{"compound": "Ti3HfN4", "space_group": "Pm-3m", "method": "r²SCAN", "remark": "doubtful: it includes the strain energy of another functional's geometry", "energy of mixing from HfN and TiN in the Fm-3m structure [meV/atom]": 17.64}